Calculated properties

Crystal & Space group & Case & Method & Remark & Result \\
\hline
NbSi2 & #180 & Ti in solid solution, chemical-potential range limited by precipitation of the pure elements or by vacancies forming spontaneously, without other compounds as competing phases & optB86b-vdW on r²SCAN geometries & the same calculation in r2SCAN missed its lab check; this route is in doubt & activation energy for Nb-vacancy-mediated diffusion at equilibrium under Nb-rich conditions, referenced to the most stable site 8.20 eV; Q (V_Nb mechanism, equilibrium, Si-rich, from the most stable site) 6.60 eV \\
Nb4N3 & #139 & Ca in solid solution, chemical-potential range limited by precipitation of the pure elements or by vacancies forming spontaneously, without other compounds as competing phases & DFT (r2SCAN) & this method missed its lab check & activation energy for Nb-vacancy-mediated diffusion at equilibrium under Nb-rich conditions, referenced to the most stable site 5.10 eV; Q (V_Nb mechanism, equilibrium, N-rich, from the most stable site) 3.47 eV \\